Simulation summary

- TlCuZrTe2Se (Cmcm): r²SCAN+rVV10 mean Bader basin volume (Tl) 28.2 Å³, mean Bader basin volume (Cu) 14.4 Å³, mean Bader basin volume (Zr) 14.5 Å³, mean Bader basin volume (Te) 36.1 Å³, mean Bader basin volume (Se) 27.1 Å³
- Mn6OF11 (Amm2): HSE06 hybrid DFT calculated gap of one spin 4.89 eV
- Mn2NiP (I-4): r2SCAN meta-GGA volume 12.7 Å³ per atom
- Mn2CoPt5 (Pbam): r2SCAN meta-GGA quadrupole coupling size (Co) 48.2 MHz, highest NQR line (Co) 9.43 MHz
- K5AuP2 (P6_3/mmc): r²SCAN+rVV10 hole mass (in the ab plane) 2.6 m_e, hole mass (along c) 9.3 m_e
- ScTi5Pd6 (Immm): r2SCAN meta-GGA plasma frequency 3.35 eV, rms Fermi velocity 2.88 ×10⁵ m/s, resistivity times mean free path 14.6 ×10⁻¹⁶ Ω m², lowest plasma frequency 3.12 eV, highest plasma frequency 3.49 eV, resistivity times mean free path along best axis 12.5 ×10⁻¹⁶ Ω m²
- Mg2ZrNi9 (R-3m): r2SCAN meta-GGA states at the Fermi level per eV per atom of its element (Zr 4d) 0.63, states at the Fermi level per eV per atom of its element (Ni 3d) 0.77
- Pb2Ir2O7 (Fd-3m): HSE06 hybrid DFT calculated band gap 0.51 eV
- Sc5ZrPt4 (P4/mmm): r2SCAN meta-GGA shear modulus 45.0 GPa, Young's modulus 120 GPa, Poisson ratio 0.33, density 9.63 g/cm³, hydrostatic bulk modulus 118 GPa, universal anisotropy index 0.26
- Sc2Rh4GaAl (P4/mmm): r2SCAN meta-GGA resistivity times mean free path along worst axis 40.7 ×10⁻¹⁶ Ω m²
- NaDyS2 (R-3m): HSE06 hybrid DFT (remark: 4f levels left out) calculated band gap 3.20 eV
- SrCuAs2 (I4/mmm): r2SCAN meta-GGA wavelength (dip in reflectance) 490 nm, reflectance (dip in reflectance) 30 %
- ScTaSi2O8 (I-4m2): r2SCAN meta-GGA mean electron effective mass 2.20 electron masses
- Y6Ag16Al7 (Fm-3m): r2SCAN meta-GGA states at the Fermi level 0.44 per eV per atom
- V3GeC (Cmcm): r2SCAN meta-GGA field gradient Vzz (Ge) 5.60 ×10²¹ V/m², field gradient's asymmetry (Ge) 0.82, quadrupole coupling size (Ge) 26.6 MHz, highest NQR line (Ge) 4.17 MHz, field gradient Vzz (C) -0.40 ×10²¹ V/m², field gradient's asymmetry (C) 0.48
- alpha-Co2P2O7: r²SCAN+U elastic constant (C11) 247 GPa, elastic constant (C12) 113 GPa, elastic constant (C13) 84.1 GPa, elastic constant (C22) 206 GPa, elastic constant (C23) 86.9 GPa, elastic constant (C33) 180 GPa
- HgZrF5 (P2_1/c): r2SCAN meta-GGA volume 14.7 Å³ per atom
- K2AgSnBr6 (I4/m): r²SCAN+rVV10 interband ε2 (0.5 eV) 0.00, interband ε2 (0.75 eV) 0.00, interband ε2 (1 eV) 0.00, interband ε2 (1.25 eV) 0.04, interband ε2 (1.5 eV) 0.84, interband ε2 (2 eV) 2.4
- PbZrO3 (Pnma): r2SCAN meta-GGA bulk modulus 164 GPa [observed: PbZrO3 (orthorhombic (I), Pbam): bulk modulus 154 GPa (K0' fixed at 4, Birch-Murnaghan fit, X-ray diffraction)]
- Ba3La2(CO3)5F2 (C2/m): r²SCAN shifted to the HSE06 gap refractive index at 589 nm (at 12° from c) 1.61, refractive index at 589 nm (along b) 1.75, refractive index at 589 nm (at 17° from a) 1.75
- InTiSnCl6 (C2): r²SCAN+U+rVV10 calculated least direct gap 1.74 eV, calculated band gap with spin-orbit coupling 1.60 eV
- BaVAs2O8 (P21/c): r²SCAN+U elastic constant (C44) 27.4 GPa, elastic constant (C55) 20.3 GPa, elastic constant (C66) 29.7 GPa, elastic constant (C15) -15.8 GPa, elastic constant (C25) -2.7 GPa, elastic constant (C35) 6.1 GPa
- β-Zr2O(PO4)2: r2SCAN meta-GGA calculated least direct gap 5.00 eV
- C8H16N6NiO4 (P21/c): r²SCAN+rVV10 field gradient Vzz (Ni) -17.6 ×10²¹ V/m², field gradient's asymmetry (Ni) 0.36, quadrupole coupling size (Ni) 69.0 MHz, highest NQR line (Ni) 35.2 MHz
- LiSrScCl6 (P-31c): r²SCAN+rVV10 field gradient Vzz (Li) -0.007 ×10²¹ V/m², field gradient's asymmetry (Li) 0.00, quadrupole coupling size (Li) 0.0066 MHz, highest NQR line (Li) 0.0033 MHz, field gradient Vzz (Sr) -0.80 ×10²¹ V/m², field gradient's asymmetry (Sr) 0.00
- Pr2Mn3Cu9As7 (P-6): r2SCAN meta-GGA mean Bader charge (Pr) 1.61 e, mean Bader charge (Mn) 0.95 e, mean Bader charge (Cu) 0.11 e, mean Bader charge (As) -1.01 e
- HfPdZn11 (C2/m): r2SCAN meta-GGA bulk modulus 114 GPa
- CaZnGaAl2 (I4mm): r2SCAN meta-GGA nearest neighbours (Zn–Ga) 2.46 Å, nearest neighbours (Zn–Al) 2.58 Å, nearest neighbours (Ca–Ga) 3.16 Å
- full-Heusler Cu2MnIn: r2SCAN meta-GGA absorption of a small sphere in water (400 to 700 nm) 22 μm²/μm³, absorption of a small sphere in water (700 to 1350 nm) 5.2 μm²/μm³
- Ni3Sb5Te (P2/m): r2SCAN meta-GGA calculated band gap with spin-orbit coupling 0.00 eV
- Ba3TeO6 (Fm-3m): r²SCAN shifted to the HSE06 gap refractive index at long wavelengths 1.89, electronic permittivity 3.57, refractive index at 589 nm 1.92, Abbe number 42, onset of direct absorption at 1 per μm 6.21 eV, calculated onset above band gap 0.86 eV
- Hf4Rh5Pt (C2/m): r2SCAN meta-GGA bulk modulus 207 GPa